DFT results

According to GGA-PBEsol, the Σ3 (111)[1-10] symmetric tilt CSL boundary in CsCl-type RuAl with Al substituted by P (solute concentration at the boundary of 1 atom/0.62 nm²) (remark: not checked against measurements; the fracture surfaces are metastable) has a Rice-Wang change in the work of separation per solute atom (negative if embrittling) (solute at its most stable site on either fracture surface) of -1.07 eV.

According to r²SCAN, C at the (21-31) twin boundary in hcp Ru (one solute atom per 0.93 nm²) (remark: only its sign was checked against measurements; the host has moments that may be an artifact) has a Rice-Wang change in the work of separation per solute atom (negative if embrittling) (solute at its most stable site on either fracture surface) of -0.55 eV and a change in the work of separation per area (solute at its most stable site on either fracture surface) of -0.09 J/m².

According to GGA-PBEsol, Mn at the Rh(111)/TiN(111) coincidence interface with Ti-terminated TiN (Γ = 1/1.00 atoms/nm², 16:13 interface supercell, twisted by 13.9°, TiN lattice strained -0.4% and -0.4%) (remark: the same calculation in r2SCAN missed its lab check; an idealized interface, with no sites tried inside the TiN; the conductor would break within itself first) has a Rice-Wang change in the work of separation per solute atom (negative if embrittling) (solute on the TiN fracture surface) of 1.49 eV.

According to RPBE, F at the Cu(111)/TiN(111) coincidence interface with N-terminated TiN (Γ = 1/0.66 atoms/nm², 4:3 interface supercell, twisted by 30°, TiN lattice strained -2.4% and -2.4%) (remark: the same calculation in r2SCAN missed its lab check; an idealized interface, with no sites tried inside the TiN) has a Rice-Wang change in the work of separation per solute atom (negative if embrittling) (solute on the Cu fracture surface) of -1.41 eV.

At the GGA-PBEsol level, Mo at the Ru(0001)/β-Si3N4(0001) coincidence interface (Γ = 1/1.58 atoms/nm², 25:3 interface supercell, twisted by 30°, Si3N4 lattice strained 2.6% and 2.6%) (remark: the same calculation in r2SCAN missed its lab check; an idealized interface, with no sites tried inside the Si3N4) shows a Rice-Wang change in the work of separation per solute atom (negative if embrittling) (solute on the Ru fracture surface) of 0.11 eV.

At the r²SCAN level, N at the Mo(110)/TiN(001) coincidence interface (Γ = 1/0.84 atoms/nm², 12:10 interface supercell, twisted by 26.2°, TiN lattice strained -1.9% and -4.1%) (remark: this method missed its lab check; an idealized interface, with no sites tried inside the TiN; the fracture surfaces are metastable) shows a Rice-Wang change in the work of separation per solute atom (negative if embrittling) (solute on the Mo fracture surface) of -0.29 eV and a change in the work of separation per area (solute on the Mo fracture surface) of -0.06 J/m².

At the GGA-PBEsol level, interstitial C at the (011) twin grain boundary in C54-phase TiSi2 (one solute atom per 1.13 nm², Miller indices for the setting with short a, intermediate b and long c) (remark: not checked against measurements; the fracture surfaces are metastable) shows a Rice-Wang change in the work of separation per solute atom (negative if embrittling) (solute left where the cleavage finds it) of -1.50 eV.

According to r²SCAN, Ag at the Σ7 (321)[-111] STGB of bcc Mo (solute concentration at the boundary of 1 atom/0.93 nm²) (remark: only its sign was checked against measurements) has a Rice-Wang change in the work of separation per solute atom (negative if embrittling) (solute left where the cleavage finds it) of -0.61 eV and a change in the work of separation per area (solute left where the cleavage finds it) of -0.11 J/m².

According to RPBE, Si at the Rh(111)/bcc Ta(110) coincidence interface (0.75 nm² of interface per solute atom, supercell with 6:5 surface cells, rotation angle 19.5°, in-plane strains in Ta of -0.4% and -2.4%) (remark: the same calculation in r2SCAN missed its lab check; an idealized interface, with no sites tried inside the Ta; the conductor would break within itself first) has a Rice-Wang change in the work of separation per solute atom (negative if embrittling) (solute on the Rh fracture surface) of -0.38 eV.

At the r²SCAN level, Pd at the coincidence interface of Cu(111) with β-Si3N4(0001) (one solute atom per 0.50 nm², matched at 9:1 surface cells, rotated by 0°, Si3N4 strained by -0.3% and -0.3%) (remark: this method missed its lab check; an idealized interface, with no sites tried inside the Si3N4; the conductor would break within itself first; the fracture surfaces are metastable; includes a transfer of charge that parted faces wouldn't have) shows a Rice-Wang change in the work of separation per solute atom (negative if embrittling) (solute on the Si3N4 fracture surface) of 0.55 eV and a change in the work of separation per area (solute on the Si3N4 fracture surface) of 0.18 J/m².

According to RPBE, Cl substituting for Si at the coincidence interface of tetragonal MoSi2(110) with β-Si3N4(0001) (Γ = 1/0.53 atoms/nm², 3:1 interface supercell, twisted by 29.9°, Si3N4 lattice strained 3.1% and 2.8%) (remark: the same calculation in r2SCAN missed its lab check; an idealized interface, with no sites tried inside the Si3N4; the fracture surfaces are metastable) has a Rice-Wang change in the work of separation per solute atom (negative if embrittling) (solute on the MoSi2 fracture surface) of -1.63 eV.

According to r²SCAN, Cd at the symmetric [1-210] tilt grain boundary with (10-12) boundary plane in hcp Ti (solute concentration at the boundary of 1 atom/0.81 nm²) (remark: only its sign was checked against measurements; the host has moments that may be an artifact) has a Rice-Wang change in the work of separation per solute atom (negative if embrittling) (solute at its most stable site on either fracture surface) of -0.77 eV and a change in the work of separation per area (solute at its most stable site on either fracture surface) of -0.15 J/m².

At the GGA-PBEsol level, interstitial B at the coincidence interface of RuAl(110) with Si-terminated 3C-SiC(111) (one solute atom per 1.64 nm², matched at 13:20 surface cells, rotated by 16.1°, SiC strained by 0.8% and -1.3%) (remark: the same calculation in r2SCAN missed its lab check; an idealized interface, with no sites tried inside the SiC; a lower, rearranged form isn't counted; includes a transfer of charge that parted faces wouldn't have) shows a Rice-Wang change in the work of separation per solute atom (negative if embrittling) (solute on the SiC fracture surface) of -0.20 eV.

At the r²SCAN level, O at the Al(111)/TiN(111) coincidence interface with Ti-terminated TiN (Γ = 1/0.90 atoms/nm², 13:12 interface supercell, twisted by 16.1°, TiN lattice strained -1.7% and -1.7%) (remark: this method missed its lab check; an idealized interface, with no sites tried inside the TiN; the fracture surfaces are metastable; the conductor would break within itself first) shows a Rice-Wang change in the work of separation per solute atom (negative if embrittling) (solute on the TiN fracture surface) of -1.71 eV and a change in the work of separation per area (solute on the TiN fracture surface) of -0.30 J/m².

According to GGA-PBEsol, S on the Si site at the (112)[1-10] symmetric tilt grain boundary in C11b MoSi2 (solute concentration at the boundary of 1 atom/0.82 nm²) (remark: not checked against measurements) has a Rice-Wang change in the work of separation per solute atom (negative if embrittling) (solute at its most stable site on either fracture surface) of -1.72 eV.

At the RPBE level, Ag at the Σ17(410)[001] STGB in fcc Cu (solute concentration at the boundary of 1 atom/0.79 nm²) (remark: only its sign in r2SCAN was checked against measurements) shows a Rice-Wang change in the work of separation per solute atom (negative if embrittling) (solute left where the cleavage finds it) of 0.11 eV.

According to GGA-PBEsol, H at the Ir(111)/TiN(001) coincidence interface (Γ = 1/1.02 atoms/nm², 16:11 interface supercell, twisted by 4.3°, TiN lattice strained 3.6% and 0.3%) (remark: the same calculation in r2SCAN missed its lab check; an idealized interface, with no sites tried inside the TiN) has a Rice-Wang change in the work of separation per solute atom (negative if embrittling) (solute on the Ir fracture surface) of -0.68 eV.

At the GGA-PBEsol level, S substituting for Al at the Σ7 (321)[-111] symmetric tilt grain boundary in CsCl-type NiAl (one solute atom per 0.92 nm²) (remark: not checked against measurements) shows a Rice-Wang change in the work of separation per solute atom (negative if embrittling) (solute at its most stable site on either fracture surface) of -1.68 eV.

At the RPBE level, interstitial C at a Σ5 (210)[001] symmetric tilt grain boundary in C1-structured NiSi2 (solute concentration at the boundary of 1 atom/1.30 nm²) (remark: not checked against measurements; the cut leaves faces that lie above the crystal's plain ones) shows a Rice-Wang change in the work of separation per solute atom (negative if embrittling) (solute at its most stable site on either fracture surface) of 0.20 eV.

At the GGA-PBEsol level, P substituting for Ni at the (101) twin boundary in MnP-type NiSi (one solute atom per 1.01 nm²) (remark: not checked against measurements; the fracture surfaces are metastable) shows a Rice-Wang change in the work of separation per solute atom (negative if embrittling) (solute left where the cleavage finds it) of -1.37 eV.

According to r²SCAN, H at the coincidence-site-lattice (CSL) interface of Cu(111) and trigonal Ta2N(0001) with Ta termination (Γ = 1/0.72 atoms/nm², 13:9 interface supercell, twisted by 13.9°, Ta2N lattice strained -1.2% and -1.2%) (remark: this method missed its lab check; an idealized interface, with no sites tried inside the Ta2N; the conductor would break within itself first) has a Rice-Wang change in the work of separation per solute atom (negative if embrittling) (solute on the Ta2N fracture surface) of -1.13 eV and a change in the work of separation per area (solute on the Ta2N fracture surface) of -0.25 J/m².

At the rev-vdW-DF2 level, interstitial O at the coincidence interface of NiAl(110) with two sheets of graphene (1 solute atom/1.04 nm², supercell matching 9:20 surface cells, rotation θ = 30°, ε(graphene) = 0.8%, -1.2%) (remark: the same calculation in r2SCAN missed its lab check; an idealized interface, with no sites tried inside the graphene) shows a Rice-Wang change in the work of separation per solute atom (negative if embrittling) (solute on the NiAl fracture surface) of -0.05 eV.

According to r²SCAN, titanium segregated at the Mo(110)∥N-terminated wz-AlN(000-1) coincidence interface (Γ = 1/0.84 atoms/nm², 6:5 interface supercell, twisted by 19.5°, AlN lattice strained 1.4% and -0.6%) (remark: this method missed its lab check; an idealized interface, with no sites tried inside the AlN; includes a transfer of charge that parted faces wouldn't have) has a Rice-Wang change in the work of separation per solute atom (negative if embrittling) (solute on the AlN fracture surface) of -4.23 eV and a change in the work of separation per area (solute on the AlN fracture surface) of -0.80 J/m².

At the RPBE level, interstitial C at the metastable form of the coincidence interface of Al-terminated θ-CuAl2(001) with N-terminated WC-type TaN(0001) (Γ = 1/1.08 atoms/nm², 3:15 interface supercell, twisted by 15°, TaN lattice strained 0.1% and -3.7%) (remark: the same calculation in r2SCAN missed its lab check; an idealized interface, with no sites tried inside the TaN; the clean interface may be only metastable; a lower structure may exist; the fracture surfaces are metastable; a lower, rearranged form isn't counted; the conductor would break within itself first) shows a Rice-Wang change in the work of separation per solute atom (negative if embrittling) (solute on the TaN fracture surface) of 0.38 eV.

According to rev-vdW-DF2, Al substituting for Co at the coincidence interface of Si-terminated CoSi2(111) with two sheets of graphene (1 solute atom/1.10 nm², supercell matching 3:7 surface cells, rotation θ = 10.9°, ε(graphene) = 0.1%, 0.1%) (remark: the same calculation in r2SCAN missed its lab check; an idealized interface, with no sites tried inside the graphene) has a Rice-Wang change in the work of separation per solute atom (negative if embrittling) (solute on the CoSi2 fracture surface) of 0.00 eV.

According to r²SCAN, interstitial O at the coincidence interface of Al3Sc(111) with Si-terminated 3C-SiC(111) (one solute atom per 1.16 nm², matched at 4:13 surface cells, rotated by 13.9°, SiC strained by 4.1% and 4.1%) (remark: this method missed its lab check; an idealized interface, with no sites tried inside the SiC; the conductor would break within itself first; includes a transfer of charge that parted faces wouldn't have) has a Rice-Wang change in the work of separation per solute atom (negative if embrittling) (solute on the SiC fracture surface) of 1.06 eV and a change in the work of separation per area (solute on the SiC fracture surface) of 0.15 J/m².

According to RPBE, interstitial B at the coincidence interface of Al3Sc(111) with N-terminated TiN(111) (one solute atom per 0.87 nm², matched at 1:4 surface cells, rotated by 0°, TiN strained by -3.4% and -3.4%) (remark: the same calculation in r2SCAN missed its lab check; an idealized interface, with no sites tried inside the TiN; the conductor would break within itself first) has a Rice-Wang change in the work of separation per solute atom (negative if embrittling) (solute on the Al3Sc fracture surface) of -0.92 eV.

At the RPBE level, an interstitial F atom at the 3C-SiC(111)/tetragonal MoSi2(110) coincidence interface with Si termination on the SiC side (Γ = 1/0.71 atoms/nm², 4:9 interface supercell, twisted by 0.1°, SiC lattice strained -2% and -2.3%) (remark: the same calculation in r2SCAN missed its lab check; an idealized interface, with no sites tried inside the SiC; includes a transfer of charge that parted faces wouldn't have) shows a Rice-Wang change in the work of separation per solute atom (negative if embrittling) (solute on the SiC fracture surface) of -3.65 eV.

According to RPBE, interstitial H at the coincidence interface of B20 CoSi(001) with bcc Ta(110) (1.15 nm² of interface per solute atom, supercell with 6:15 surface cells, rotation angle 1°, in-plane strains in Ta of 2.7% and -3.2%) (remark: the same calculation in r2SCAN missed its lab check; an idealized interface, with no sites tried inside the Ta; the interface was relaxed in a higher electronic state; the host has moments that may be an artifact; the conductor would break within itself first) has a Rice-Wang change in the work of separation per solute atom (negative if embrittling) (solute on the CoSi fracture surface) of 0.16 eV.

According to RPBE, O at the Ir(111)/TaN(0001) coincidence interface with N-terminated WC-type TaN (Γ = 1/1.02 atoms/nm², 16:13 interface supercell, twisted by 13.9°, TaN lattice strained 2.7% and 2.7%) (remark: the same calculation in r2SCAN missed its lab check; an idealized interface, with no sites tried inside the TaN; the fracture surfaces are metastable) has a Rice-Wang change in the work of separation per solute atom (negative if embrittling) (solute on the TaN fracture surface) of -3.62 eV.

At the RPBE level, Mg at the Cu(111)/α-Al2O3(0001) coincidence interface with Al-terminated α-Al2O3 (Γ = 1/0.72 atoms/nm², 13:4 interface supercell, twisted by 13.9°, Al2O3 lattice strained -4.2% and -4.2%) (remark: the same calculation in r2SCAN missed its lab check; an idealized interface, with no sites tried inside the Al2O3; the cell's two interfaces act on each other across the thin layer; the fracture surfaces are metastable) shows a Rice-Wang change in the work of separation per solute atom (negative if embrittling) (solute on the Cu fracture surface) of 1.52 eV.

At the r²SCAN level, solute Re at the Mo(110)/bcc-Ta(110) CSL heterointerface (0.63 nm² of interface per solute atom, supercell with 9:8 surface cells, rotation angle 19.5°, in-plane strains in Ta of 1.1% and 1.1%) (remark: this method missed its lab check; an idealized interface, with no sites tried inside the Ta; an atom of the conductor has entered the other material) shows a Rice-Wang change in the work of separation per solute atom (negative if embrittling) (solute on the Ta fracture surface) of 0.27 eV and a change in the work of separation per area (solute on the Ta fracture surface) of 0.07 J/m².